Computed values

bare Ru(0001), reaction C3H8ClSi* + H2O → SiMe3Cl + OH* at a full inhibitor layer of chlorotrimethylsilane (bound by SiMe3Cl → SiC3H8Cl* + ½ H2; 1.9 per nm²), 1.57 nm² cell / RPBE//r2SCAN+rVV10 (remark: r2SCAN+rVV10 missed its lab check on layers' densities and losses; a barrierless path may exist; other bonds change too; some of the layer's molecules broke further as it was packed; the reference surface relaxed to a lower form; the surface rearranged as it relaxed) / largest barrier from a minimum on the path itself: 0.51 eV
bare Cu(111), reaction C4H9S* + NH3 → BuSH + NH2* at a full inhibitor layer of butanethiol (bound by BuSH → C4H9S* + ½ H2; 6.1 per nm²), 1.48 nm² cell / RPBE//r2SCAN+rVV10 (remark: r2SCAN+rVV10 missed its lab check on layers' densities and losses; a higher saddle may lie on the way; other bonds change too) / largest barrier from a minimum on the path itself: 0.97 eV
a-Al2O3 (7.2 OH/nm²), reaction CHO2* + H* → H2 + CO2* at a full inhibitor layer of HCOOH (bound by HCOOH + OH* → CHO2* + H2O; 4.5 per nm²), 1.11 nm² periodic slab model / optB88-vdW//r2SCAN+rVV10 (remark: r2SCAN+rVV10 missed its lab check on layers' densities and losses; one patch of a glass that a learned potential made; the slab has a lower form) / largest barrier from a minimum on the path itself: 1.94 eV